{"formula": "Nb3N", "sg": "Pnma, orthorhombic", "case": "(100) face, 5.5 Å thin film", "xc": "r2SCAN meta-GGA", "work function [eV]": 3.7}
{"formula": "NaBaAgSnSe4", "sg": "I-4, tetragonal", "case": "(100) face, 14.8 Å thin film", "xc": "PBEsol+D3(BJ)+SOC", "computed band gap [eV]": 1.1}
{"formula": "RbAlSbH", "sg": "R3m, rhombohedral", "case": "neutral Sb vacancy, supercell size: 32 atoms", "xc": "HSE06 hybrid DFT", "remark": "doubtful", "net spin moment of the cell [μB]": 0.500, "largest spin moment on one atom [μB]": 0.035}
{"formula": "Sr2IrN2", "sg": "I4/mmm, tetragonal", "xc": "HSE06 hybrid DFT", "remark": "doubtful: it includes the strain energy of another functional's geometry", "formation energy [eV/atom]": -0.5}